First-principles data

Formula, Space group, System, Method, Remark, Isotropic ²⁹Si hyperfine coupling a [MHz], Axial ²⁹Si hyperfine coupling b (A∥ = a + 2b) [MHz]
diamond cubic silicon, "Fd-3m, #227", "substitutional cobalt dopant, charge 0, spin 1/2, about C3v symmetry, nucleus: Si with 4 Si at 2.36 to 2.38 Å, 5.92 Å from the atom with the most spin, mean of 6 alike", DD-PBE0 on HSE06 geometries, not fully relaxed; may be spin-contaminated; the isotropic part lacks core polarization, 1.74, 1.09